When SrSc3(BO3)4 (R32) is calculated with DFT-r2SCAN, the resistivity times mean free path along worst axis is 147 ×10⁻¹⁶ Ω m² and the spin polarisation of current is -99 %. We ran DFT-r2SCAN on Ba₂ScTeO₆ (Fm3̄m) and found that its states at the Fermi level per eV per atom of its element (Ba 5d) is 0.001, its states at the Fermi level per eV per atom of its element (Sc 3d) is 0.28, its states at the Fermi level per eV per atom of its element (Te 5s) is 0.82, its states at the Fermi level per eV per atom of its element (Te 5p) is 0.012 and its states at the Fermi level per eV per atom of its element (O 2p) is 0.25.